Computed values

With HSE06, we obtain for a Cd dopant on a Ga site in wurtzite gallium nitride (charge 0, spin 1/2, about Cs symmetry, nucleus: Ga with 4 N at 1.92 to 1.96 Å, 5.17 Å from the atom with the most spin, mean of 2 alike) (remark: the isotropic part lacks core polarization) a smallest-magnitude principal value of the ⁶⁹Ga hyperfine tensor of -9.72 MHz, a ⁶⁹Ga principal hyperfine coupling constant (second largest in magnitude) of -15.7 MHz and a principal value of A(⁶⁹Ga) with the greatest magnitude of -16.9 MHz. Calculations on a S–Be defect pair (S$_{\mathrm{O}}$–Be$_{\mathrm{Ga}}$) in beta-gallium oxide (charge 0, spin 1/2, on the Ga site with 4 O at a mean 1.84 Å and the O site with 3 Ga at a mean 1.91 Å, about Cs symmetry, nucleus: Ga with 5 O at 1.93 to 2.11 Å and 1 S at 2.32 Å, 2.32 Å from the atom with the most spin, mean of 2 alike) with HSE06 (remark: this charge is never the stable one; the isotropic part lacks core polarization) yield a smallest-magnitude principal value of the ⁶⁹Ga hyperfine tensor of -49.8 MHz, a ⁶⁹Ga principal hyperfine coupling constant (second largest in magnitude) of -50.3 MHz and a principal value of A(⁶⁹Ga) with the greatest magnitude of -52.5 MHz. With HSE06, we obtain for Si on Ga's site next to a vacancy of Ga in zinc-blende GaAs (F-43m) (charge -1, spin 1/2, about C1 symmetry, nucleus: Ga with 4 As at 2.46 to 2.49 Å, 5.87 Å from the atom with the most spin) (remark: the isotropic part lacks core polarization) a smallest-magnitude principal value of the ⁶⁹Ga hyperfine tensor of 34.2 MHz, a ⁶⁹Ga principal hyperfine coupling constant (second largest in magnitude) of 35.4 MHz and a principal value of A(⁶⁹Ga) with the greatest magnitude of 59.9 MHz.